Computed values

LDA run on SnP (space group P3̄m1) finished: electronic density of states near the Fermi level (within about 0.2 eV) = 0.181 states/eV per atom, ⟨v_F⟩ = 4.663 10⁵ m/s
PBEsol run on HfTiN (space group Cmmm) finished: electronic density of states near the Fermi level (within about 0.4 eV) = 0.476 states/eV per atom
PBE+D3(BJ) run on BiSbTe₃ (space group C2/m), two-dimensional structure, 1 monolayer finished: electron affinity (EA) = 4.24 eV
rev-vdW-DF2 run on ordered Hf₀.₅Zr₀.₅NCl (space group C2/m), two-dimensional structure, 1 monolayer (remark: doubtful: it includes the strain energy of another functional's geometry) finished: E_f = -2.07 eV/atom